Computed values

| Formula | Symmetry | Method | Net magnetic moment [μB per atom] |
|---|---|---|---|
| palladium platinum antimonide (Pd9Pt2Sb) | No. 123 | r2SCAN meta-GGA | 0.00 |
| CrGeTe6 | No. 12 | r2SCAN+rVV10 | 0.34 |
| rubidium iron tin bromide (Rb2FeSnBr6) | No. 71 | r2SCAN+U+rVV10 | 0.00 |
| europium oxyiodide | No. 129 | r2SCAN+rVV10 | 2.00 |
| sodium manganese selenide (Na2MnSe2) | No. 72 | r2SCAN+rVV10 | 0.00 |
| CoPd2Ag intermetallic | No. 160 | r2SCAN meta-GGA | 0.63 |
| K2NpBr2Cl4 | I4/mmm | r2SCAN+U | 0.00 |
| Ti4CrPd3 | P4/mmm | r2SCAN meta-GGA | 0.37 |